## amorphous indium-zinc oxide (5:1 In:Zn), In atom (bonded to 4 O; to 5 O without the defect; 3.58 Å from the defect) at interstitial H (charge -1; as H on metal; nearest metals In at 1.9 Å, In at 2.0 Å, Zn at 2.7 Å, In at 2.9 Å and In at 3.5 Å)
r²SCAN results
remark: not checked against measurements; a learned potential made the glass; usually not the lowest form at this charge; includes a lasting rearrangement of the glass; without the cell's charged background, about 0.2 eV higher per unit of positive charge; with the core hole its sign may differ
ΔEB(In 1s, initial state) with respect to the pristine-film In average: 0.23 eV
defect-induced initial-state shift in the In 1s binding energy of the same atom: -0.05 eV

## amorphous indium-zinc oxide (2:1 In:Zn), In atom (bonded to 6 O; 3.89 Å from the defect) at an O vacancy holding two H (charge 0; as two H on metals; the missing O was bonded to 4 In; nearest metals In at 2.1 Å, In at 2.3 Å, In at 2.4 Å, In at 2.8 Å and Zn at 3.7 Å)
r²SCAN results
remark: not checked against measurements; a learned potential made the glass; with the core hole its sign may differ
ΔEB(In 1s, initial state) with respect to the pristine-film In average: 0.14 eV
defect-induced initial-state shift in the In 1s binding energy of the same atom: 0.00 eV